TlCu2NbS4 in Ama2, no. 40 | r2SCAN+SOC | average volume per atom 23.5 Å³/atom
Zr2Ta2SiGe in Imma, no. 74, +2% (001) biaxial strain, out-of-plane dimension fixed | PET-OMAD-S (machine-learned potential) (remark: without LO-TO splitting) | highest-frequency Γ mode without LO–TO splitting 327 cm^-1